{"compound": "4-atom Zn cluster on bare Ta-terminated θ-TaN(0001)", "system": "most stable structure that is 3D or stands on the surface", "method": "PBEsol", "remark": "the heaped form may be barely stable, or a saddle", "shortest Zn-Zn distance within the cluster [Å]": 2.40, "shortest distance to a surface Ta atom [Å]": 2.62, "net Bader charge on the cluster [e]": -0.57, "net Hirshfeld spin moment on the cluster [μB]": 0.0, "adhesion energy against the free cluster frozen in this shape (positive if bound) [eV]": 6.67}
{"compound": "4-atom zinc nucleus on the clean MgO(100) surface", "system": "minimum-energy surface-parallel geometry", "method": "r2SCAN+rVV10", "shortest Zn-Zn distance within the cluster [Å]": 2.58, "shortest distance to a surface O atom [Å]": 2.18, "net Bader charge on the cluster [e]": -0.15, "net Hirshfeld spin moment on the cluster [μB]": 0.0, "adhesion energy against the free cluster frozen in this shape (positive if bound) [eV]": 1.43}